Compound, Space group, System, Method, Remark, Top optical phonon [cm⁻¹]
NaRuF₆, #148, +1% biaxial (0001) strain at constant perpendicular cell length, DFT-r2SCAN, without LO-TO splitting, 659